* Ru(0001), with a quarter layer of O in hcp hollows (2×2), C atom (bonded to 2 H, C and P) of intact adsorbed BuPO3H2, coverage 0.57 per nm²: PBEsol ΔSCF on r2SCAN+rVV10 geometries (remark: not checked against measurements) core-level C 1s binding-energy shift (relative to C bonded to 2 H, C and P in gaseous BuPO3H2, after adding the adsorbate-free surface's work function) -0.53 eV